Computed values

crystal, space group, case, functional, remark, ΔHf [eV per atom]
Ti6Ni3AgAl2, I4mm, -, GGA-PBEsol, -, -0.28
Sr₂Sc₄S₅O₃, #38, -, rMS-RPBEl, doubtful: it includes the strain energy of another functional's geometry, -2.31
Mg2HgHf3Ti3Ag3, Cmm2, -, MACE-MPA-0 (machine-learned potential), -, -0.10
Cs₂HfBr₅I, #107, -, r²SCAN, -, -1.98
Y₅SiTe₅, #12, -, r²SCAN, -, -1.58
ordered NiTe₀.₅Se₁.₅, #166, "sheet, 1 layer", optPBE-vdW, -, -0.13
Rb₂TiBrCl₅, #107, -, r²SCAN, -, -2.06
Mg₃Ga₂Al intermetallic, #72, -, r²SCAN, -, -0.11
AgBSe2, I-42d, -, r²SCAN, -, -0.13
La₂CuSn₆ intermetallic, #38, -, r²SCAN, -, -0.53
ordered Hf₀.₅Ti₀.₅Ag, #99, -, r²SCAN, -, -0.07
CsRb2CdF5, Immm, -, LDA, doubtful: it includes the strain energy of another functional's geometry, -2.70
lanthanum chromium boride (LaCrB₄), #65, -, PET-OMat-S (machine-learned potential), -, -0.46
RuCu₈Al₃ intermetallic, #156, -, r²SCAN+SOC, -, -0.18
hafnium zirconium nitride (HfZr₂N₃), #11, -, GGA-PBEsol, -, -1.92
hafnium zirconium tantalum selenide (HfZrTaSe₆), #146, "sheet, 1 layer", HSE06+D3(BJ), doubtful: it includes the strain energy of another functional's geometry, -1.11